monoclinic Cu2SiS3 [Cc], +5.4% shear strain between [010] and [100] / r2SCAN / energy difference ΔE with respect to the unstrained lattice 6.787 meV atom⁻¹ / shear stress 2.297 GPa
Cd1 Mg1 S2 Se2 Zn2 [C2, no. 5], -1.5% (001) biaxial strain / r2SCAN / energy difference ΔE with respect to the unstrained lattice 2.778 meV atom⁻¹ / average in-plane stress (σ_xx + σ_yy)/2 (tensile > 0) -1.281 GPa
NiCu3Ag2 intermetallic [P-3m1, no. 164], under uniaxial strain of +2% in the [0001] direction, other dimensions fixed / EAM (force field) / energy difference ΔE with respect to the unstrained lattice 3.347 meV atom⁻¹ / uniaxial stress (tension positive) 3.753 GPa
thallium cadmium zinc fluoride Tl2CdZnF6 [P4/mmm, no. 123], +1.2% (001) biaxial strain / r²SCAN+SOC / energy difference ΔE with respect to the unstrained lattice 1.862 meV atom⁻¹ / average in-plane stress (σ_xx + σ_yy)/2 (tensile > 0) 1.557 GPa
C1 Ge1 Si6 [R3m, no. 160], under uniaxial strain of +2.4% in the [1-100] direction, other dimensions fixed / PET-OMat-S (machine-learned potential) / energy difference ΔE with respect to the unstrained lattice 5.150 meV atom⁻¹ / uniaxial stress (tension positive) 3.696 GPa
B2AsSb [R3m], +2.4% biaxial strain in the (0001) plane, other dimensions held / WC / energy difference ΔE with respect to the unstrained lattice 16.90 meV atom⁻¹ / average in-plane stress (σ_xx + σ_yy)/2 (tensile > 0) 6.628 GPa
Mg2HgZn2Te5 [R3m], +6.75% shear strain between [0001] and [11-20] / LDA / energy difference ΔE with respect to the unstrained lattice 4.892 meV atom⁻¹ / shear stress 0.747 GPa
nickel copper telluride NiCuTe [F-43m, no. 216], -3% (001) biaxial strain, out-of-plane dimension fixed / PET-OMat-S (machine-learned potential) / energy difference ΔE with respect to the unstrained lattice 21.99 meV atom⁻¹ / average in-plane stress (σ_xx + σ_yy)/2 (tensile > 0) -7.532 GPa
alpha-quartz SiO2 [P3221], +2% biaxial strain in the (0001) plane / SCAN+rVV10 / energy difference ΔE with respect to the unstrained lattice 2.120 meV atom⁻¹ / average in-plane stress (σ_xx + σ_yy)/2 (tensile > 0) 1.740 GPa
strontium platinum hydride Sr2PtH4 [I4/mmm, no. 139], +2% (001) biaxial strain, out-of-plane dimension fixed / r²SCAN+D3(BJ) / energy difference ΔE with respect to the unstrained lattice 3.982 meV atom⁻¹ / average in-plane stress (σ_xx + σ_yy)/2 (tensile > 0) 2.131 GPa
Ge1 Si3 [R-3, no. 148], +1% (0001) biaxial strain / PET-OMAD-S (machine-learned potential) / energy difference ΔE with respect to the unstrained lattice 1.790 meV atom⁻¹ / average in-plane stress (σ_xx + σ_yy)/2 (tensile > 0) 1.454 GPa
stannite-type Cu2CdSiTe4, +0.5% (001) biaxial strain / PBEsol / energy difference ΔE with respect to the unstrained lattice 0.271 meV atom⁻¹ / average in-plane stress (σ_xx + σ_yy)/2 (tensile > 0) 0.318 GPa